{"formula": "monoclinic HfO2", "case": "zirconium substituting for hafnium adjacent to tantalum substituting for hafnium, charge -1, spin 1, about C1 symmetry, nucleus: O with 3 Hf at 2.12 to 2.24 Å and 1 Ta at 2.20 Å, 2.2 Å from the atom with the most spin", "xc": "DD-PBE0 on HSE06 geometries", "isotropic ¹⁷O hyperfine constant A_iso [MHz]": 0.93, "anisotropic ¹⁷O hyperfine coupling constant b (A∥ = a + 2b) [MHz]": -2.66, "electric quadrupole interaction constant eQV_zz/h of O-17 [MHz]": -1.00, "net unpaired spin inside the atomic Voronoi polyhedron [electrons]": 0.071}
{"formula": "monoclinic ZrO2", "sg": "P21/c", "case": "Ge on Zr's site next to Ge on Zr's site, charge +1, spin 1/2, about Ci symmetry, nucleus: O with 3 Zr at 2.09 to 2.19 Å, 2.5 Å from the atom with the most spin, mean of 2 alike", "xc": "DD-PBE0 on HSE06 geometries", "isotropic ¹⁷O hyperfine constant A_iso [MHz]": -5.15, "anisotropic ¹⁷O hyperfine coupling constant b (A∥ = a + 2b) [MHz]": -2.91, "electric quadrupole interaction constant eQV_zz/h of O-17 [MHz]": -1.24, "net unpaired spin inside the atomic Voronoi polyhedron [electrons]": 0.015}
{"formula": "alpha-Al2O3", "case": "zinc substituting for aluminum adjacent to zinc substituting for aluminum, charge -1, spin 1/2, about C1 symmetry, nucleus: O with 2 Al at 1.86 to 1.96 Å and 2 Zn at 1.96 to 2.08 Å, with the most spin", "xc": "DD-PBE0 on HSE06 geometries", "remark": "HSE06, which gave the structure, may spread the hole too far", "isotropic ¹⁷O hyperfine constant A_iso [MHz]": -39.3, "anisotropic ¹⁷O hyperfine coupling constant b (A∥ = a + 2b) [MHz]": -89.7, "electric quadrupole interaction constant eQV_zz/h of O-17 [MHz]": -11.6, "net unpaired spin inside the atomic Voronoi polyhedron [electrons]": 0.547}
{"formula": "HfZrO4", "sg": "Pc", "case": "yttrium substituting for zirconium, polar orthorhombic phase, Hf and Zr in alternate (001) planes, charge +1, spin 1, about C1 symmetry, nucleus: O with 2 Hf at 2.11 to 2.15 Å, 1 O at 2.34 Å and 1 Y at 2.39 Å, 2.95 Å from the atom with the most spin", "xc": "PBEsol on HSE06 geometries", "remark": "a lower, rearranged state exists", "isotropic ¹⁷O hyperfine constant A_iso [MHz]": -14.4, "anisotropic ¹⁷O hyperfine coupling constant b (A∥ = a + 2b) [MHz]": -35.4, "electric quadrupole interaction constant eQV_zz/h of O-17 [MHz]": -7.12, "net unpaired spin inside the atomic Voronoi polyhedron [electrons]": 0.468}
{"formula": "ZrSiO4", "sg": "I41/amd", "case": "hydrogen interstitial adjacent to fluorine substituting for oxygen, charge +1, spin 1/2, about C1 symmetry, nucleus: O with 1 Si at 1.61 Å and 2 Zr at 2.20 to 2.23 Å, 2.2 Å from the atom with the most spin", "xc": "DD-PBE0 on HSE06 geometries", "remark": "this charge is never the stable one", "isotropic ¹⁷O hyperfine constant A_iso [MHz]": 2.43, "anisotropic ¹⁷O hyperfine coupling constant b (A∥ = a + 2b) [MHz]": -2.79, "net unpaired spin inside the atomic Voronoi polyhedron [electrons]": 0.047}
{"formula": "c-In2O3", "case": "beryllium substituting for indium, charge 0, spin 1/2, on the In site with 6 O at a mean 2.19 Å, about C1 symmetry, nucleus: O with 4 In at 2.16 to 2.28 Å, 2.62 Å from the atom with the most spin", "xc": "r²SCAN on HSE06 geometries", "remark": "a lower, rearranged state exists; in a test radical the isotropic part was over 25% off the all-electron value", "isotropic ¹⁷O hyperfine constant A_iso [MHz]": -21.5, "anisotropic ¹⁷O hyperfine coupling constant b (A∥ = a + 2b) [MHz]": -21.6}
{"formula": "wurtzite ZnO", "sg": "P63mc", "case": "Mo on Zn's site, charge +3, spin 1/2, about Cs symmetry, nucleus: O with 3 Zn at 1.95 to 1.98 Å and 1 Mo at 2.16 Å, 2.16 Å from the atom with the most spin", "xc": "HSE", "isotropic ¹⁷O hyperfine constant A_iso [MHz]": 2.47, "anisotropic ¹⁷O hyperfine coupling constant b (A∥ = a + 2b) [MHz]": -1.89, "net unpaired spin inside the atomic Voronoi polyhedron [electrons]": 0.016}
{"formula": "β-Ga2O3", "sg": "C2/m", "case": "lithium interstitial adjacent to beryllium substituting for gallium, charge +1, spin 1/2, on the Ga site with 4 O at a mean 1.84 Å, about Cs symmetry, nucleus: O with 4 Ga at 1.89 to 2.11 Å, 2.63 Å from the atom with the most spin, mean of 2 alike", "xc": "PBEsol on HSE06 geometries", "isotropic ¹⁷O hyperfine constant A_iso [MHz]": -2.96, "anisotropic ¹⁷O hyperfine coupling constant b (A∥ = a + 2b) [MHz]": -8.22, "electric quadrupole interaction constant eQV_zz/h of O-17 [MHz]": -2.20, "net unpaired spin inside the atomic Voronoi polyhedron [electrons]": 0.048}